Compound & Case & Theory & Remark & Result \\
\hline
(001) surface of monoclinic WO$_3$, bare at first, then loaded with 3.7 HF per nm² & 1.08 nm² supercell & r2SCAN+rVV10 & - & q_O from Bader analysis before modification, averaged over surface O that will bond to 2 added H -0.80 e; Q$_{Bader}$ (mean, after modification) of surface O bonded to 2 added H -1.21 e \\
hexagonal 4H-SiC(11$\bar{2}$0), initially bare, with H adsorbed at 18.6 per nm² & 1.07 nm² supercell & r2SCAN+rVV10 & a rebuilt layer, which a real surface needn't reach & q_Si from Bader analysis before modification, averaged over surface Si that will bond to 1 added H 2.75 e; Q$_{Bader}$ (mean, after modification) of surface Si bonded to 1 added H 2.89 e; initial mean bond distance to back-bonded C neighbours, intact bonds, for surface Si that takes up 1 added H 1.794 Å; mean Si–C back-bond length after modification, intact back bonds of surface Si bonded to 1 added H 1.868 Å \\